Simulation summary

Task: estimate the DFT-HSE06 result for CsRbCl2 in P4/mmm (remark: doubtful: it includes the strain energy of another functional's geometry).
Answer: alloy formation enthalpy from the Fm-3m parent compounds CsCl and RbCl 12.27 meV atom⁻¹